{"formula": "CH3CH2SH on pristine NiAl(110)", "case": "molecular adsorption, coverage 1.08 nm⁻²", "xc": "rev-vdW-DF2", "minimum S-Ni distance between adsorbate S and surface Ni [Å]": 2.27}